Computed values

surface-hydroxylated m-HfO2(-111) (2.3 OH_t and 2.3 OH_br per nm²), C atom (in C2H6GaO; bonded to 3 H and C) of the adsorbed product of the step O-GaEt2* + H2O → O-GaEt(OH)* + C2H6 (earlier: GaEt3 binds at O-H and loses Et as C2H6), adsorbed at an areal density of 0.76/nm² | HSE06 ΔSCF on r²SCAN+rVV10 geometries (remark: not checked against measurements; the product may have lower forms) | BE(C 1s) − BE(C 1s of C bonded to 3 H and C in gaseous GaEt3) -0.15 eV
bare Mo(110), C atom (bonded to 3 H and N; one of 8 alike) of intact adsorbed Zr(NMe2)4, coverage 0.89 per nm² | PBEsol ΔSCF on r²SCAN+rVV10 geometries (remark: not checked against measurements) | core-level C 1s binding-energy shift (relative to C bonded to 3 H and N in gaseous Zr(NMe2)4, a mean over 8 such atoms, after adding the adsorbate-free surface's work function) -0.61 eV
clean (0001) surface of β-Si3N4, C atom (in CHF; bonded to H and F, and to N of the surface) of reacted CHF3 (split into CHF (on N) and 2 × F (on Si)), adsorbed at an areal density of 0.67/nm² | HSE06 ΔSCF on r²SCAN+rVV10 geometries (remark: not checked against measurements; the surface is metastable, as it has a lower form; other products may be lower; less sure, as electrons probably drifted into a level that the hole pulls down) | ΔEb(C 1s) relative to the C site with bonds to H and 3 F in an isolated CHF3 molecule -4.63 eV
clean AlN(10-10) surface, C atom (in C9H17N2Zr; bonded to H, 2 C and Zr; one of 5 alike) of reacted ZrCp(NMe2)3 (split into C9H17N2Zr (on Al and N) and C2H6N (on Al)), adsorbed at an areal density of 0.59/nm² | PBEsol ΔSCF on r²SCAN+rVV10 geometries (remark: not checked against measurements; other products may be lower) | core-level shift of C 1s relative to C bonded to H, 2 C and Zr in gaseous ZrCp(NMe2)3 0.31 eV
clean Rh(111), C atom (bonded to 3 H and Si) of intact adsorbed SiMeCl3, adsorbed at an areal density of 1.01/nm² | PBEsol ΔSCF on r²SCAN+rVV10 geometries (remark: not checked against measurements; at best metastable, as a reacted form is lower) | core-level C 1s binding-energy shift (relative to C bonded to 3 H and Si in gaseous SiMeCl3, after adding the adsorbate-free surface's work function) -1.18 eV
amorphous InGaZnO4 surface with OH at an areal density of 6.9 nm⁻², C atom (in C6H18HfN3; bonded to 3 H and N; C-N 1.45 Å; one of 5 alike) of the adsorbed product of the step O-H* + Hf(NMe2)4 → O-Hf(NMe2)3* + HNMe2, adsorbed at an areal density of 0.86/nm² | HSE06 ΔSCF on r²SCAN+rVV10 geometries (remark: not checked against measurements; one small patch, and a learned potential made the glass; the surface is metastable, as it has a lower form; the product may have lower forms) | carbon 1s core-electron binding-energy shift relative to C bonded to 3 H and N in gaseous Hf(NMe2)4, averaged over 8 such atoms -0.88 eV
bare Si(100), with buckled dimers (p(2×2)), C atom (bonded to H and 2 C, and to Si of the surface; one of 2 alike) of intact adsorbed benzotriazole, coverage 0.85 per nm² | HSE06 ΔSCF on r²SCAN+rVV10 geometries (remark: not checked against measurements) | core-level C 1s binding-energy shift (relative to C bonded to H and 2 C in gaseous benzotriazole, a mean over 2 such atoms) -0.63 eV
adsorbate-free cubic-phase TaN(100) with structural distortion, C atom (bonded to 2 H, C and S) of intact adsorbed BuSH, adsorbed at an areal density of 0.65/nm² | PBEsol ΔSCF on r²SCAN+rVV10 geometries (remark: not checked against measurements; the thin slab distorts; the surface is metastable, as it has a lower form; the slab is probably too thin, so it may be 0.4 eV off) | core-level C 1s binding-energy shift (relative to C bonded to 2 H, C and S in gaseous BuSH, after adding the adsorbate-free surface's work function) -1.74 eV
clean Cu(111), C atom (in a molecule with no bond to the surface; bonded to 2 H, N and C; one of 3 alike) of intact adsorbed NEt3, adsorbed at an areal density of 1.14/nm² | PBEsol ΔSCF on r²SCAN+rVV10 geometries (remark: not checked against measurements; a charge-transfer final state, so the main line may lie higher) | core-level C 1s binding-energy shift (relative to C bonded to 2 H, N and C in gaseous NEt3, after adding the adsorbate-free surface's work function) -0.87 eV
bare diamond(100) with an (2×1) reconstruction of symmetric dimers, C atom (in C5H7O2; bonded to 2 O and 2 C) of reacted acetylacetone (enol) (split into C5H7O2 (on C) and H (on C)), adsorbed at an areal density of 0.99/nm² | PBEsol ΔSCF on r²SCAN+rVV10 geometries (remark: not checked against measurements; other products may be lower) | C 1s XPS chemical shift with respect to the C atom of gaseous acetylacetone that is bonded to O and 2 C and lies 1.25, 1.43 and 1.50 Å from its non-hydrogen neighbours 0.33 eV
clean RuAl(110) surface, C atom (bonded to 3 H and Pt, and to Ru of the surface) of intact adsorbed Pt(MeCp)Me3, adsorbed at an areal density of 1.00/nm² | r²SCAN ΔSCF on r²SCAN+rVV10 geometries (remark: not checked against measurements; partly dissociated, with a bond stretched by over 18%; at best metastable, as a reacted form is lower) | C 1s binding energy plus the adsorbate-free surface's work function, minus the 1s binding energy of C bonded to 3 H and Pt in gas-phase Pt(MeCp)Me3 -0.90 eV | final-state (screening) part of the C 1s shift (relative to C bonded to 3 H and Pt in gaseous Pt(MeCp)Me3, after adding the adsorbate-free surface's work function) -2.75 eV
hydroxylated bixbyite In2O3(111), with 3.4 bridging OH per nm², C atom (in C6H18N3Sn; bonded to 3 H and N; one of 6 alike) of the adsorbed product of the step O-H* + Sn(NMe2)4 → O-Sn(NMe2)3* + HNMe2, coverage 0.56 per nm² | r²SCAN ΔSCF on r²SCAN+rVV10 geometries (remark: not checked against measurements; the product may have lower forms) | C 1s core-electron binding energy shift (ΔCEBE) relative to C attached to 3 H and one N in gaseous Sn(N(CH3)2)4 -0.93 eV | initial-state C 1s CLS (ref.: C bonded to 3 H and N in gas-phase Sn(NMe2)4) 0.19 eV | final-state contribution to the C 1s core-level shift vs. C bonded to 3 H and N in gas-phase Sn(NMe2)4 -1.12 eV
hydroxylated rutile SnO2(110) with surface densities of 4.7 terminal and 4.7 bridging OH per nm², C atom (in CH4GaO; bonded to 3 H and Ga) of the adsorbed product of the step O-GaMe2* + H2O → O-GaMe(OH)* + CH4 (earlier: GaMe3 binds at O-H and loses Me as CH4), adsorbed at an areal density of 0.78/nm² | PBEsol ΔSCF on r²SCAN+rVV10 geometries (remark: not checked against measurements; the product may have lower forms) | C 1s core-level shift relative to C bonded to 3 H and Ga in gas-phase GaMe3 -0.32 eV
(101)-oriented α-cristobalite SiO2 with 4.9 × 10¹⁴ surface Cl atoms/cm², C atom (in CH3AlCl; bonded to 3 H and Al) of reacted AlMe2Cl (split into CH3AlCl2 (with Cl from the slab, on Cl) and CH3 (on Si)), adsorbed at an areal density of 0.61/nm² | r²SCAN ΔSCF on r²SCAN+rVV10 geometries (remark: not checked against measurements; other products may be lower) | shift in C 1s binding energy from that of C bonded to 3 H and Al in gas-phase dimethylaluminum chloride (DMAC) -0.80 eV | initial-state term of the C 1s core-level shift versus C with 3 H and Al neighbours in AlMe2Cl vapour -0.03 eV | C 1s CLS final-state contribution (ref. C bonded to 3 H and Al, gaseous AlMe2Cl) -0.77 eV
clean Pt(111), C atom (in C9H15Pt; bonded to 3 H and Pt; 5.7 Å above the adsorbate-free surface's top heavy atom) of the adsorbed product of the step Pt(MeCp)Me3 → C9H15Pt* + H* (Pt(MeCp)Me3 dissociates at a C-H bond of the ring's methyl), adsorbed at an areal density of 0.94/nm² | PBEsol ΔSCF on r²SCAN+rVV10 geometries (remark: not checked against measurements; the program warned about the relaxation's electronic state; the product may have lower forms; a charge-transfer final state, so the main line may lie higher) | C 1s binding energy plus the adsorbate-free surface's work function, minus the 1s binding energy of C bonded to 3 H and Pt in gas-phase Pt(MeCp)Me3 0.32 eV
bare Ta(110), C atom (in C5H5; bonded to H and 2 C, and to Ta of the surface) of the adsorbed product of the step RuCp2 → Ru(C5H5)* + C5H5*, coverage 0.81 per nm² | r²SCAN ΔSCF on r²SCAN+rVV10 geometries (remark: not checked against measurements; the product may have lower forms) | vacuum-referenced C 1s binding-energy shift (work function of the adsorbate-free surface added) vs. C bonded to H, 2 C and Ru in gas-phase bis(cyclopentadienyl)ruthenium -1.33 eV | initial-state part of the C 1s shift (relative to C bonded to H, 2 C and Ru in gaseous RuCp2, after adding the adsorbate-free surface's work function) 1.43 eV | final-state (screening) part of the C 1s shift (relative to C bonded to H, 2 C and Ru in gaseous RuCp2, after adding the adsorbate-free surface's work function) -2.76 eV
SiO2 on the (0001) and (000-1) surfaces of 4H-SiC, C atom (bonded to 1 B at 1.64 Å and 3 Si at 1.90 to 1.91 Å; bonded to the added B; 1.3 Å into the 4H-SiC from the interface at the Si face (0001) of 4H-SiC) at a Si dangling bond (backed by three C) with B in place of the Si (charge 0; 1.2 Å into the 4H-SiC from the interface at the Si face (0001) of 4H-SiC) in a stack | HSE06 ΔSCF (remark: atoms' shifts narrowly missed their lab check; one small model of the interface) | XPS binding-energy shift of C 1s from the same atom's defect-free value 0.24 eV
bare Co(0001), C atom (bonded to H, 2 C and Hf; one of 10 alike) of intact adsorbed HfCp2Cl2, coverage 1.19 per nm² | PBEsol ΔSCF on r²SCAN+rVV10 geometries (remark: not checked against measurements; the hole is probably overscreened in this small cell; a charge-transfer final state, so the main line may lie higher) | core-level C 1s binding-energy shift (relative to C bonded to H, 2 C and Hf in gaseous HfCp2Cl2, after adding the adsorbate-free surface's work function) -0.43 eV
clean Ir(111), C atom (in C8H20N2Si; bonded to 2 H, N and C; one of 4 alike) of reacted SiH2(NEt2)2 (split into C8H20N2Si (on Ir) and 2 × H (on Ir)), adsorbed at an areal density of 0.63/nm² | RPBE ΔSCF on r²SCAN+rVV10 geometries (remark: not checked against measurements; other products may be lower; a charge-transfer final state, so the main line may lie higher) | core-level C 1s binding-energy shift (relative to C bonded to 2 H, N and C in gaseous SiH2(NEt2)2, after adding the adsorbate-free surface's work function) 0.12 eV
hydroxylated (0001) slab of hexagonal La2O3 (OH coverage: 10.0 nm⁻²), C atom (in C12H29N3Ta; bonded to N and 3 C) of the adsorbed product of the step O-H* + Ta(NtBu)(NEt2)3 → O-Ta(NtBu)(NEt2)2* + HNEt2, adsorbed at an areal density of 0.83/nm² | PBEsol ΔSCF on r²SCAN+rVV10 geometries (remark: not checked against measurements; one of several forms of this termination; the surface is metastable, as it has a lower form; the product may have lower forms; a little less sure, as it converged slowly) | core-level C 1s binding-energy shift (relative to C bonded to N and 3 C in gaseous Ta(NtBu)(NEt2)3) -1.45 eV
clean TiN(100) surface, C atom (in CO; bonded to O, and to Ti of the surface) of the adsorbed product of the step CoCp(CO)2 → Co(C5H5)(CO)* + CO*, adsorbed at an areal density of 0.86/nm² | PBEsol ΔSCF on r²SCAN+rVV10 geometries (remark: not checked against measurements; the product may have lower forms) | C 1s binding energy plus the adsorbate-free surface's work function, minus the 1s binding energy of C bonded to O and Co in gas-phase CoCp(CO)2 -3.99 eV
ZnO(0001) (wurtzite, hydroxylated, 5.6 bridging OH/nm²), C atom (bonded to H and 2 C; one of 3 alike) of intact adsorbed pyridine, adsorbed at an areal density of 0.92/nm² | r²SCAN ΔSCF on r²SCAN+rVV10 geometries (remark: not checked against measurements; the slab has an unscreened polarization field; a bond of the surface opens; less sure, as electrons probably drifted into a level that the hole pulls down) | core-level C 1s binding-energy shift relative to C bonded to H and 2 C in gaseous pyridine, a mean over 3 such atoms -1.31 eV | final-state (screening) part of the C 1s shift (relative to C bonded to H and 2 C in gaseous pyridine, a mean over 3 such atoms) -1.43 eV
4H-SiC [P63mc, No. 186], gallium on the silicon site adjacent to phosphorus on the carbon site, 4H polytype, charge 0, on the C site with 4 Si at 1.89 Å and the Si site with 4 C at 1.89 to 1.90 Å, atom: C with 3 Si at 1.84 to 1.85 Å and 1 Ga at 1.97 Å, 2.0 Å from the defect | HSE06 ΔSCF on r²SCAN geometries (remark: such values missed their lab check) | C 1s binding energy shift with respect to the corresponding site in the pristine bulk -0.51 eV | C 1s core-level shift with respect to the site-averaged pristine bulk value -0.48 eV
clean bixbyite Y2O3(111) surface, C atom (in C2H5O; bonded to 3 H and C) of reacted EtOH (split into C2H5O (on Y) and H (on O)), adsorbed at an areal density of 0.52/nm² | HSE06 ΔSCF on r²SCAN+rVV10 geometries (remark: not checked against measurements; other products may be lower) | core-level C 1s binding-energy shift relative to C bonded to 3 H and C in gaseous EtOH -0.51 eV
hydroxylated monoclinic ZrO2(-111), with 4.5 bridging OH per nm², C atom (bonded to 3 H and C; one of 4 alike) of intact adsorbed SiH3(NiPr2), coverage 0.75 per nm² | HSE06 ΔSCF on r²SCAN+rVV10 geometries (remark: not checked against measurements; a bond of the surface opens) | C 1s CLS vs. the C site with 3 H and one C as bonded neighbors in gas-phase SiH3(NiPr2) -1.29 eV
amorphous Al2O3 surface with OH at an areal density of 7.2 nm⁻², C atom (in C16H41HfN4; bonded to 2 H, N and C; C-N 1.46 Å, C-C 1.53 Å; one of 7 alike) of reacted Hf(NEt2)4 (turned into C16H41HfN4 (with H from the slab, on O)), adsorbed at an areal density of 0.45/nm² | HSE06 ΔSCF on r²SCAN+rVV10 geometries (remark: not checked against measurements; one small patch, and a learned potential made the glass; the surface is metastable, as it has a lower form; other products may be lower) | core-level C 1s binding-energy shift (relative to C bonded to 2 H, N and C in gaseous Hf(NEt2)4, a mean over 8 such atoms) -0.32 eV
bare NiSi(010), in the setting Pnma, whose b is the shortest axis, C atom (bonded to 3 H and Si; one of 6 alike) of intact adsorbed SiMe3(NHSiMe3), coverage 0.44 per nm² | RPBE ΔSCF on r²SCAN+rVV10 geometries (remark: not checked against measurements; the thin slab distorts; the surface is metastable, as it has a lower form; at best metastable, as a reacted form is lower) | core-level C 1s binding-energy shift (relative to C bonded to 3 H and Si in gaseous SiMe3(NHSiMe3), after adding the adsorbate-free surface's work function) -0.91 eV
clean MgO(100) surface, C atom (bonded to 3 F and C; C-F 1.33 to 1.37 Å, C-C 1.53 Å) of intact adsorbed hexafluoroacetylacetone (enol), adsorbed at an areal density of 0.71/nm² | HSE06 ΔSCF on r²SCAN+rVV10 geometries (remark: not checked against measurements; at best metastable, as a reacted form is lower; a bond of the surface opens; less sure, as electrons probably drifted into a level that the hole pulls down) | C 1s XPS chemical shift vs. gas-phase Hhfac (reference C bound to 3 F and C, heavy-neighbor distances 1.34, 1.34, 1.34 and 1.52 Å) -2.55 eV
Ru(0001) surface with a 1/4 ML p(2×2) oxygen adlayer in hcp hollow sites, C atom (in a molecule with no bond to the surface; bonded to 3 H and O) of intact adsorbed SiMe3(OMe), adsorbed at an areal density of 0.99/nm² | RPBE ΔSCF on r²SCAN+rVV10 geometries (remark: not checked against measurements) | core-level C 1s binding-energy shift (relative to C bonded to 3 H and O in gaseous SiMe3(OMe), after adding the adsorbate-free surface's work function) -0.92 eV
clean GaAs(110) surface, C atom (bonded to 3 H and Pt; C-Pt 2.03 Å) of intact adsorbed Pt(MeCp)Me3, adsorbed at an areal density of 0.74/nm² | HSE06 ΔSCF on r²SCAN+rVV10 geometries (remark: not checked against measurements; partly dissociated, with a bond stretched by over 18%; less sure, as electrons probably drifted into a level that the hole pulls down) | core-level C 1s binding-energy shift (relative to C bonded to 3 H and Pt in gaseous Pt(MeCp)Me3) 0.33 eV
bare Ge(100), with buckled dimers (p(2×2)), C atom (in C6H18N3Sn; bonded to 3 H and N; one of 6 alike) of reacted Sn(NMe2)4 (split into C6H18N3Sn (on Ge) and C2H6N (on Ge)), coverage 0.78 per nm² | r²SCAN ΔSCF on r²SCAN+rVV10 geometries (remark: not checked against measurements; other products may be lower) | C 1s core-electron binding energy shift (ΔCEBE) relative to C attached to 3 H and one N in gaseous Sn(N(CH3)2)4 -0.56 eV | initial-state C 1s CLS (ref.: C bonded to 3 H and N in gas-phase Sn(NMe2)4) 1.24 eV | final-state contribution to the C 1s core-level shift vs. C bonded to 3 H and N in gas-phase Sn(NMe2)4 -1.80 eV
surface-hydroxylated anatase TiO2(001) (4.7 OH_t/nm²), C atom (in C5H9N2, which has no bond to the surface; bonded to H, C and N; one of 2 alike) of reacted 1,3-dimethylimidazol-2-ylidene (turned into C5H9N2 (with H from the slab, with no bond to the surface)), adsorbed at an areal density of 0.78/nm² | PBEsol ΔSCF on r²SCAN+rVV10 geometries (remark: not checked against measurements; the real surface's full reconstruction is left out; other products may be lower) | core-level C 1s binding-energy shift (relative to C bonded to H, C and N in gaseous IMe) 1.41 eV